{"formula": "gas-phase reaction MgCp(SiMe3) → MgCp + SiMe3", "xc": "a collision-limit estimate on ωB97M(2)//PBE0-D3(BJ)", "remark": "not checked against measurements", "log10 of an upper bound on the high-pressure rate constant in s⁻¹ (200 °C)": -8.4, "log10 of an upper bound on the high-pressure rate constant in s⁻¹ (300 °C)": -3.8, "log10 of an upper bound on the high-pressure rate constant in s⁻¹ (400 °C)": -0.6}
{"formula": "gas-phase reaction AsH2(SiH3) → AsH2 + SiH3", "xc": "a collision-limit estimate on ωB97M(2)//PBE0-D3(BJ)", "remark": "not checked against measurements", "log10 of an upper bound on the high-pressure rate constant in s⁻¹ (200 °C)": -12.9, "log10 of an upper bound on the high-pressure rate constant in s⁻¹ (300 °C)": -7.6, "log10 of an upper bound on the high-pressure rate constant in s⁻¹ (400 °C)": -3.9}
{"formula": "gas-phase reaction Hf(nBu)(NMe2)3 → Hf(NMe2)3 + nBu", "xc": "a collision-limit estimate on CCSD(T)//PBE0-D3(BJ)", "remark": "not checked against measurements", "log10 of an upper bound on the high-pressure rate constant in s⁻¹ (200 °C)": -14.6, "log10 of an upper bound on the high-pressure rate constant in s⁻¹ (300 °C)": -8.5, "log10 of an upper bound on the high-pressure rate constant in s⁻¹ (400 °C)": -4.2}
{"formula": "the gas-phase reaction [CaMe2]2 → 2 CaMe2", "xc": "a collision-limit estimate on ωB97M(2)//PBE0-D3(BJ)", "remark": "not checked against measurements", "log10 of an upper bound on the high-pressure rate constant in s⁻¹ (200 °C)": -4.8, "log10 of an upper bound on the high-pressure rate constant in s⁻¹ (300 °C)": -0.7, "log10 of an upper bound on the high-pressure rate constant in s⁻¹ (400 °C)": 2.1}
{"formula": "gas-phase reaction Al(tBu)3 → Al(tBu)2 + tBu", "xc": "a collision-limit estimate on ωB97M(2)//PBE0-D3(BJ)", "remark": "not checked against measurements", "log10 of an upper bound on the high-pressure rate constant in s⁻¹ (200 °C)": -10.1, "log10 of an upper bound on the high-pressure rate constant in s⁻¹ (300 °C)": -4.7, "log10 of an upper bound on the high-pressure rate constant in s⁻¹ (400 °C)": -0.9}
{"formula": "gas-phase reaction Te(CF3)2 → Te(CF3) + CF3", "xc": "a collision-limit estimate on CCSD(T)//PBE0-D3(BJ)", "remark": "not checked against measurements; spin-orbit coupling is treated only roughly", "log10 of an upper bound on the high-pressure rate constant in s⁻¹ (200 °C)": -4.0, "log10 of an upper bound on the high-pressure rate constant in s⁻¹ (300 °C)": 0.0, "log10 of an upper bound on the high-pressure rate constant in s⁻¹ (400 °C)": 2.9}
{"formula": "the gas-phase reaction FeCp(SiH3)(CO)2 → Fe(SiH3)(CO)2 + Cp", "xc": "a collision-limit estimate on ωB97M-V//PBE0-D3(BJ)", "remark": "not checked against measurements; unsure, as CCSD(T) disagrees; a ground state's spin is unsure", "log10 of an upper bound on the high-pressure rate constant in s⁻¹ (200 °C)": -24.2, "log10 of an upper bound on the high-pressure rate constant in s⁻¹ (300 °C)": -16.2, "log10 of an upper bound on the high-pressure rate constant in s⁻¹ (400 °C)": -10.7}
{"formula": "gas-phase reaction WBr6 → WBr5 + Br", "xc": "a collision-limit estimate on CCSD(T)//PBE0-D3(BJ)", "remark": "not checked against measurements; spin-orbit coupling is treated only roughly", "log10 of an upper bound on the high-pressure rate constant in s⁻¹ (200 °C)": 4.2, "log10 of an upper bound on the high-pressure rate constant in s⁻¹ (300 °C)": 6.5, "log10 of an upper bound on the high-pressure rate constant in s⁻¹ (400 °C)": 8.2}
{"formula": "gas-phase reaction InH2(NEtMe) → InH2 + NEtMe", "xc": "a collision-limit estimate on CCSD(T)//PBE0-D3(BJ)", "remark": "not checked against measurements", "log10 of an upper bound on the high-pressure rate constant in s⁻¹ (200 °C)": -11.2, "log10 of an upper bound on the high-pressure rate constant in s⁻¹ (300 °C)": -6.0, "log10 of an upper bound on the high-pressure rate constant in s⁻¹ (400 °C)": -2.4}
{"formula": "gas-phase reaction W(CO)5(PH3) → W(CO)5 + PH3", "xc": "a collision-limit estimate on CCSD(T)//PBE0-D3(BJ)", "remark": "not checked against measurements", "log10 of an upper bound on the high-pressure rate constant in s⁻¹ (200 °C)": 0.1, "log10 of an upper bound on the high-pressure rate constant in s⁻¹ (300 °C)": 3.3, "log10 of an upper bound on the high-pressure rate constant in s⁻¹ (400 °C)": 5.5}
{"formula": "the gas-phase reaction Ti(MeCp)Et3 → Ti(MeCp)Et2 + Et", "xc": "a collision-limit estimate on PBE0-D3(BJ)", "remark": "not checked against measurements", "log10 of an upper bound on the high-pressure rate constant in s⁻¹ (200 °C)": -2.9, "log10 of an upper bound on the high-pressure rate constant in s⁻¹ (300 °C)": 1.0, "log10 of an upper bound on the high-pressure rate constant in s⁻¹ (400 °C)": 3.7}
{"formula": "the gas-phase reaction [LuF3]2 → 2 LuF3", "xc": "a collision-limit estimate on r2SCAN-D4//PBE0-D3(BJ)", "remark": "not checked against measurements", "log10 of an upper bound on the high-pressure rate constant in s⁻¹ (200 °C)": -11.5, "log10 of an upper bound on the high-pressure rate constant in s⁻¹ (300 °C)": -6.2, "log10 of an upper bound on the high-pressure rate constant in s⁻¹ (400 °C)": -2.5}
{"formula": "gas-phase reaction SnF(OH)3 → SnF(OH)2 + OH", "xc": "a collision-limit estimate on CCSD(T)//PBE0-D3(BJ)", "remark": "not checked against measurements", "log10 of an upper bound on the high-pressure rate constant in s⁻¹ (200 °C)": -23.5, "log10 of an upper bound on the high-pressure rate constant in s⁻¹ (300 °C)": -16.4, "log10 of an upper bound on the high-pressure rate constant in s⁻¹ (400 °C)": -11.3}
{"formula": "gas-phase reaction LaCl2(NHtBu) → LaCl2 + NHtBu", "xc": "a collision-limit estimate on ωB97M(2)//PBE0-D3(BJ)", "remark": "not checked against measurements", "log10 of an upper bound on the high-pressure rate constant in s⁻¹ (200 °C)": -24.8, "log10 of an upper bound on the high-pressure rate constant in s⁻¹ (300 °C)": -17.1, "log10 of an upper bound on the high-pressure rate constant in s⁻¹ (400 °C)": -11.7}
{"formula": "gas-phase reaction SiHMe3 → SiHMe2 + Me", "xc": "a collision-limit estimate on CCSD(T)//PBE0-D3(BJ)", "remark": "not checked against measurements", "log10 of an upper bound on the high-pressure rate constant in s⁻¹ (200 °C)": -22.9, "log10 of an upper bound on the high-pressure rate constant in s⁻¹ (300 °C)": -15.6, "log10 of an upper bound on the high-pressure rate constant in s⁻¹ (400 °C)": -10.5}
{"formula": "gas-phase reaction HfEt(NMe2)3 → HfEt(NMe2)2 + NMe2", "xc": "a collision-limit estimate on PBE0-D3(BJ)", "remark": "not checked against measurements", "log10 of an upper bound on the high-pressure rate constant in s⁻¹ (200 °C)": -22.7, "log10 of an upper bound on the high-pressure rate constant in s⁻¹ (300 °C)": -15.2, "log10 of an upper bound on the high-pressure rate constant in s⁻¹ (400 °C)": -10.0}
{"formula": "gas-phase reaction AsMe2(SH) → AsMe2 + SH", "xc": "a collision-limit estimate on r2SCAN-D4//PBE0-D3(BJ)", "remark": "not checked against measurements", "log10 of an upper bound on the high-pressure rate constant in s⁻¹ (200 °C)": -11.6, "log10 of an upper bound on the high-pressure rate constant in s⁻¹ (300 °C)": -6.5, "log10 of an upper bound on the high-pressure rate constant in s⁻¹ (400 °C)": -2.9}
{"formula": "gas-phase reaction [Mg(OEt)2]2 → 2 Mg(OEt)2", "xc": "a collision-limit estimate on ωB97M-V//PBE0-D3(BJ)", "remark": "not checked against measurements", "log10 of an upper bound on the high-pressure rate constant in s⁻¹ (200 °C)": -11.3, "log10 of an upper bound on the high-pressure rate constant in s⁻¹ (300 °C)": -5.9, "log10 of an upper bound on the high-pressure rate constant in s⁻¹ (400 °C)": -2.1}
{"formula": "gas-phase reaction HfCl4(NHMe2) → HfCl4 + HNMe2", "xc": "a collision-limit estimate on r2SCAN-D4//PBE0-D3(BJ)", "remark": "not checked against measurements", "log10 of an upper bound on the high-pressure rate constant in s⁻¹ (200 °C)": 7.1, "log10 of an upper bound on the high-pressure rate constant in s⁻¹ (300 °C)": 9.0, "log10 of an upper bound on the high-pressure rate constant in s⁻¹ (400 °C)": 10.4}
{"formula": "gas-phase reaction ZnMe(OCH2CF3) → ZnMe + OCH2CF3", "xc": "a collision-limit estimate on ωB97M-V//PBE0-D3(BJ)", "remark": "not checked against measurements", "log10 of an upper bound on the high-pressure rate constant in s⁻¹ (200 °C)": -24.6, "log10 of an upper bound on the high-pressure rate constant in s⁻¹ (300 °C)": -17.1, "log10 of an upper bound on the high-pressure rate constant in s⁻¹ (400 °C)": -11.8}
{"formula": "gas-phase reaction Si(NMe2)2(OH)2 → Si(NMe2)2(OH) + OH", "xc": "a collision-limit estimate on r2SCAN-D4//PBE0-D3(BJ)", "remark": "not checked against measurements", "log10 of an upper bound on the high-pressure rate constant in s⁻¹ (200 °C)": -40.4, "log10 of an upper bound on the high-pressure rate constant in s⁻¹ (300 °C)": -30.1, "log10 of an upper bound on the high-pressure rate constant in s⁻¹ (400 °C)": -22.8}
{"formula": "gas-phase reaction Hf(OtBu)4 → Hf(OtBu)3 + OtBu", "xc": "a collision-limit estimate on ωB97M(2)//PBE0-D3(BJ)", "remark": "not checked against measurements", "log10 of an upper bound on the high-pressure rate constant in s⁻¹ (200 °C)": -35.9, "log10 of an upper bound on the high-pressure rate constant in s⁻¹ (300 °C)": -26.1, "log10 of an upper bound on the high-pressure rate constant in s⁻¹ (400 °C)": -19.3}
{"formula": "the gas-phase reaction FeCl2 → FeCl + Cl", "xc": "a collision-limit estimate on ωB97M-V//PBE0-D3(BJ)", "remark": "not checked against measurements; unsure, as CCSD(T) disagrees; spin-contaminated; a ground state's spin is unsure", "log10 of an upper bound on the high-pressure rate constant in s⁻¹ (200 °C)": -33.7, "log10 of an upper bound on the high-pressure rate constant in s⁻¹ (300 °C)": -24.9, "log10 of an upper bound on the high-pressure rate constant in s⁻¹ (400 °C)": -18.8}
{"formula": "gas-phase reaction CuCl → Cu + Cl", "xc": "a collision-limit estimate on r2SCAN-D4//PBE0-D3(BJ)", "remark": "not checked against measurements", "log10 of an upper bound on the high-pressure rate constant in s⁻¹ (200 °C)": -26.3, "log10 of an upper bound on the high-pressure rate constant in s⁻¹ (300 °C)": -19.1, "log10 of an upper bound on the high-pressure rate constant in s⁻¹ (400 °C)": -14.1}
{"formula": "gas-phase reaction AsMe2(OH) → AsMe2 + OH", "xc": "a collision-limit estimate on r2SCAN-D4//PBE0-D3(BJ)", "remark": "not checked against measurements", "log10 of an upper bound on the high-pressure rate constant in s⁻¹ (200 °C)": -19.7, "log10 of an upper bound on the high-pressure rate constant in s⁻¹ (300 °C)": -13.2, "log10 of an upper bound on the high-pressure rate constant in s⁻¹ (400 °C)": -8.6}
{"formula": "gas-phase reaction Mn(SiH3)(CO)5 → Mn(SiH3)(CO)4 + CO", "xc": "a collision-limit estimate on ωB97M-V//PBE0-D3(BJ)", "remark": "not checked against measurements", "log10 of an upper bound on the high-pressure rate constant in s⁻¹ (200 °C)": -1.0, "log10 of an upper bound on the high-pressure rate constant in s⁻¹ (300 °C)": 2.3, "log10 of an upper bound on the high-pressure rate constant in s⁻¹ (400 °C)": 4.6}
{"formula": "gas-phase reaction Zr(tBu)(OMe)3 → Zr(OMe)3 + tBu", "xc": "a collision-limit estimate on PBE0-D3(BJ)", "remark": "not checked against measurements", "log10 of an upper bound on the high-pressure rate constant in s⁻¹ (200 °C)": -5.5, "log10 of an upper bound on the high-pressure rate constant in s⁻¹ (300 °C)": -0.9, "log10 of an upper bound on the high-pressure rate constant in s⁻¹ (400 °C)": 2.3}
{"formula": "gas-phase reaction Mg(acac)2(NCMe) → Mg(acac)2 + MeCN", "case": "NCMe: acetonitrile, acac: acetylacetonato", "xc": "a collision-limit estimate on r2SCAN-D4//PBE0-D3(BJ)", "remark": "not checked against measurements", "log10 of an upper bound on the high-pressure rate constant in s⁻¹ (200 °C)": 12.7}
{"formula": "gas-phase reaction TiCp2(NH2)2 → TiCp2(NH2) + NH2", "xc": "a collision-limit estimate on ωB97M-V//PBE0-D3(BJ)", "remark": "not checked against measurements; unsure, as CCSD(T) disagrees", "log10 of an upper bound on the high-pressure rate constant in s⁻¹ (200 °C)": -4.5, "log10 of an upper bound on the high-pressure rate constant in s⁻¹ (300 °C)": -0.6, "log10 of an upper bound on the high-pressure rate constant in s⁻¹ (400 °C)": 2.2}
{"formula": "the gas-phase reaction SnMe3(OMe) → SnMe2(OMe) + Me", "xc": "a collision-limit estimate on r2SCAN-D4//PBE0-D3(BJ)", "remark": "not checked against measurements", "log10 of an upper bound on the high-pressure rate constant in s⁻¹ (200 °C)": -9.9, "log10 of an upper bound on the high-pressure rate constant in s⁻¹ (300 °C)": -4.9, "log10 of an upper bound on the high-pressure rate constant in s⁻¹ (400 °C)": -1.4}
{"formula": "gas-phase reaction Zn(OSiMe3)2 → Zn(OSiMe3) + OSiMe3", "xc": "a collision-limit estimate on ωB97M(2)//PBE0-D3(BJ)", "remark": "not checked against measurements", "log10 of an upper bound on the high-pressure rate constant in s⁻¹ (200 °C)": -28.9, "log10 of an upper bound on the high-pressure rate constant in s⁻¹ (300 °C)": -20.4, "log10 of an upper bound on the high-pressure rate constant in s⁻¹ (400 °C)": -14.5}
{"formula": "gas-phase reaction Zr(NMe2)3(OMe) → Zr(NMe2)3 + OMe", "xc": "a collision-limit estimate on PBE0-D3(BJ)", "remark": "not checked against measurements", "log10 of an upper bound on the high-pressure rate constant in s⁻¹ (200 °C)": -32.3, "log10 of an upper bound on the high-pressure rate constant in s⁻¹ (300 °C)": -23.4, "log10 of an upper bound on the high-pressure rate constant in s⁻¹ (400 °C)": -17.1}